First-principles data

formula	symmetry	theory	bulk elastic modulus [GPa]
Cd2Mg3ZnS6	P1	MACE-MPA-0 (machine-learned potential)	56